{"formula": "FrRb2TaTe4", "sg": "I-42m, #121", "case": "I-42m ordering", "xc": "DFT (PBEsol)", "volume [A^3/atom]": 43.7}
{"formula": "ScPt2Cd", "sg": "P4/mmm", "xc": "r2SCAN meta-GGA", "ΔEf [eV/atom]": -0.86}
{"formula": "YLu2NbO7", "sg": "Cmcm, #63", "xc": "HSE06 hybrid DFT", "computed min. direct gap [eV]": 4.357}
{"formula": "TlPdF3", "sg": "Pm-3m", "xc": "DFT (PBEsol)", "ΔEf [eV/atom]": -1.37}